First-principles data

r²SCAN ΔSCF on r²SCAN+rVV10 geometries gives a surface W atom (bonded to 2 O and 10 W, and to Cl of the adsorbate; 1.1 Å below the adsorbate-free surface's top heavy atom; one of 2 alike) beside the adsorbed product of the step HfCl4 → HfCl3* + Cl* on W(110), with half a layer of O in threefold hollows (2×1) (coverage 0.88 per nm²) (remark: its lab check passed, but had no case like this; the product may have lower forms) a W 4f7/2 binding energy (referenced to the Fermi level, calibrated to one measured line) of 31.80 eV, a W 4f7/2 BE shift from the substrate signal of 0.41 eV, an initial-state component of the W 4f7/2 binding energy shift with respect to the substrate line of 0.50 eV and a ΔBE_final(W 4f7/2) vs. substrate peak of -0.09 eV.